Simulation summary

Compound, Symmetry, Functional, Work function Φ [eV]
Zr2Se3(001) slab, C2/m, r²SCAN, 3.35
La3Lu3MoSb2(10-10) slab, P-62m, PBEsol, 2.80
Fe2Co(001) slab, I4/mmm, r²SCAN, 3.85
NbPd2(112) slab, I4/mmm, r²SCAN, 3.84